Formula & Symmetry & Case & Functional & V/N [Å3/atom] \\
\hline
tetragonal TiW$_2$Ni & P4/mmm & - & r2SCAN meta-GGA & 15 \\
Sr2TiGeO6 & I41/amd & - & r2SCAN meta-GGA & 11 \\
hexagonal Co$_4$SbTe$_3$ & P6$_3$/mmc & NSP calculation & r2SCAN meta-GGA & 17 \\
hexagonal Tl$_2$MoO$_6$ & P6$_3$/mcm & - & r2SCAN meta-GGA & 13 \\
rhombohedral MgBe$_8$P$_6$ & R$\bar{3}$m & - & r2SCAN meta-GGA & 14 \\
CoC & P-3m1 & - & r2SCAN+rVV10 & 9 \\
CoFeSc2GaO7 & Pmma & - & r2SCAN+U & 11 \\
monoclinic Co$_2$Au$_2$O$_5$ & Cm & - & r2SCAN+U & 11 \\
monoclinic Pd$_2$HfO$_5$ & P2/m & - & r2SCAN meta-GGA & 12 \\
orthorhombic VS$_2$F & Cmcm & - & r2SCAN+rVV10 & 18 \\
Y2NbO5 & R-3m & - & r2SCAN meta-GGA & 12 \\
CrF$_8$Ti & P-1 & - & r2SCAN+U+rVV10 & 14 \\